According to PBEsol, Pt substituting for Ag (next to 12 Ag) in AuAg7 in Fm-3m (1 in 28) has a substitution energy E_sub of 0.02 eV. At the r²SCAN level, a (100) slab of orthorhombic potassium strontium bromide (KSrBr3) in Cmcm, orthorhombic (thickness t = 8.8 Å) shows an E_vac − E_CBM of 2.25 eV. According to TM, ThCr2Si2-type NdCo2P2 (remark: doubtful: it includes the strain energy of another functional's geometry) has a formation energy from the elements of -1.07 eV per atom. At the LDA level, orthorhombic Fe-Ni compound Fe3Ni4 in Immm, orthorhombic (remark: doubtful: it includes the strain energy of another functional's geometry) shows a formation energy from the elements of 0.00 eV per atom. According to PBEsol+D3(BJ), monoclinic Sr-Zn-Sn compound SrZn2Sn2 in P21/m, monoclinic (remark: doubtful: it includes the strain energy of another functional's geometry) has a formation energy from the elements of -0.41 eV per atom. At the HSE06 level, monoclinic calcium titanium oxide (Ca2Ti3O8) in C2/m, monoclinic shows a volume of 12.3 Å³/atom. According to r²SCAN+SOC, a (110) slab of tetragonal Pt-Pd-Zn compound Pt4PdZn5 in P4/mmm, tetragonal (thickness t = 8.0 Å) (remark: doubtful: it includes the strain energy of another functional's geometry) has an E_surf of 1.77 J m-2. According to r²SCAN+rVV10, P substituting for O (next to 3 Nb) in R-Nb2O5 in C2/m (1 in 30) has a substitution energy E_sub of 6.78 eV. According to MACE-MPA-0+D3(BJ) (machine-learned potential), monoclinic ordered Sb2Se0.5Te2.5 in P2/m, monoclinic has a G_VRH of 17.60 GPa, a VRH Young's modulus of 45.32 GPa and a Poisson's ratio (Voigt–Reuss–Hill average) of 0.288. At the PBEsol level, orthorhombic ordered Zr3Se1.5S0.5 in Amm2, orthorhombic shows a formation energy from the elements of -1.16 eV per atom. According to HSE03, orthorhombic Ba-Au-Cu compound Ba2AuCu in Pmc21, orthorhombic has a D(E) averaged from about 0.4 eV below to about 0.4 eV above EF of 0.587 states/eV per atom. At the HSE06 level, a neutral gallium antisite on the arsenic site (GaAs) (site 4 of 4) in monoclinic In3Ga2PAs4 in Cm, monoclinic (relative to the pure elements, supercell of 30 atoms) (remark: doubtful: it includes the strain energy of another functional's geometry) shows an E_f of 2.70 eV. According to r²SCAN+rVV10, a free-standing 2D crystal of hafnium tin selenide (Hf2SnSe6) has a VBM depth below vacuum of 6.18 eV. At the optB88-vdW level, gold substituting for silicon (AuSi) in SrSi2-type BaSi2 (substitution level 1/16) (remark: doubtful: it includes the strain energy of another functional's geometry) shows a substitution energy E_sub of -1.04 eV. At the LDA level, the (110) surface of BiSO3F in P21/m (7.6 Å film) shows a VBM depth below vacuum of 6.59 eV. According to HSE06, a (001) slab of tetragonal Au-Ag compound Au2Ag in I4/mmm, tetragonal (thickness t = 18.4 Å) (remark: doubtful: it includes the strain energy of another functional's geometry) has an E_surf of 0.88 J m-2.